Computed values

compound; symmetry; functional; volume [Å³ per atom]
orthorhombic lutetium copper oxide (LuCuO3); P212121; r2SCAN+U; 11.9